Computed values

1. K₆CTe (space group #12): RPBE (remark: doubtful: it relaxed to a cell whose proportions differ from the given one's by over 8%) D(E) averaged from about 0.4 eV below to about 0.4 eV above EF 0.555 states/eV per atom
2. CuAu-ordered In₀.₅Ga₀.₅P (space group #115), neutral P-on-Ga antisite defect, calculated in a cell of 32 atoms: HSE06@PBE theoretical largest Eg near the Fermi energy 0.573 eV, theoretical energy gap between occupied and unoccupied states 0.415 eV [observed: undoped In0.5Ga0.5P (phase not stated): band gap = 1.8 eV]